* BaCuO$_7$P$_2$ (space group P-1, triclinic): r²SCAN shifted to the HSE06 gap long-wavelength limit of the optical refractive index n$_∞$ 1.68, high-frequency dielectric constant 2.81, refractive index at 589 nm 1.69, birefringence Δn at long wavelengths 0.097, birefringence at 589 nm 0.113, Abbe number 51
* Ag$_2$PdPt$_3$ (space group P-3m1, trigonal): r2SCAN meta-GGA second-order elastic constant C$_{11}$ 339 GPa, second-order elastic constant C$_{12}$ 146 GPa, second-order elastic constant C$_{13}$ 127 GPa, second-order elastic constant C$_{33}$ 285 GPa, second-order elastic constant C$_{44}$ 36.1 GPa, second-order elastic constant C$_{14}$ -15.3 GPa
* BaSrHfZrO6 (space group F-43m): r2SCAN meta-GGA electric field gradient V$_{zz}$ at Ba 0.00 ×10²¹ V/m², electric field gradient V$_{zz}$ at Sr 0.00 ×10²¹ V/m², electric field gradient V$_{zz}$ at Hf 0.00 ×10²¹ V/m², electric field gradient V$_{zz}$ at Zr 0.00 ×10²¹ V/m², electric field gradient V$_{zz}$ at O 1.30 ×10²¹ V/m², electric field gradient asymmetry η at the oxygen nucleus 0.94
* Br$_4$FPu$_2$ (space group R-3m, rhombohedral): r²SCAN+U 6d orbital population per Pu atom (occupied states) 1.0, plutonium 6d band centre (filled states only, Fermi level at zero) -5.36 eV, 5f orbital population per Pu atom (occupied states) 5.6, plutonium 5f band centre (filled states only, Fermi level at zero) -1.40 eV, 4p orbital population per Br atom (occupied states) 5.3, bromine 4p band centre (filled states only, Fermi level at zero) -4.58 eV